Calculated properties

Task: estimate the DFT-r2SCAN result for a Ta_Nb center in Nb4FeP [P4/mcc, tetragonal] (1 in 16).
Answer: density of states within about 0.4 eV of the Fermi energy 0.875 states/eV per atom